Q: What does PBE+D3(BJ) give for a two-dimensional crystal of ZrSnS4 (space group P2/m, #10) (thickness of 2 layers)?
A: The CBM depth below vacuum is 6.33 eV.

Task: estimate the revPBE result for the (001) surface of PdAg2 (space group Immm, #71) (13.0 Å thick film).
Answer: work function Φ 4.16 eV

Q: What does r2SCAN meta-GGA give for the (010) surface of GeSc2Se2Te2 (space group Imm2, #44) (14.2 Å thick film) (remark: doubtful: it includes the strain energy of another functional's geometry)?
A: The surface formation energy is 0.29 J m⁻².

Task: estimate the GGA-PBEsol result for TiTaO4 (space group Cmmm).
Answer: average volume per atom 11.1 Å³/atom

Task: estimate the DFT-LDA result for a two-dimensional crystal of ordered W0.5Mo0.5S2 (space group Pmma, #51) (number of layers: 1).
Answer: ionization potential (IP) 6.07 eV

Q: What does WC give for the (10-10) surface of ZrTi2 (space group P6/mmm, #191) (12.1 Å thick film)?
A: The theoretical band gap is 0.00 eV.

Task: estimate the WC result for a neutral Al vacancy (site 1 of 2) in ordered AlTa0.5Nb0.5N2O (space group P1, #1) (30-atom supercell).
Answer: M_tot per cell 3 Bohr magnetons and maximum atom-resolved spin moment 0.879 Bohr magnetons

Q: What does r2SCAN meta-GGA give for the (010) surface of HfWO4 (space group Cmmm, #65) (10.4 Å thick film)?
A: The density of states within about 0.2 eV of the Fermi energy is 0.563 states/eV per atom.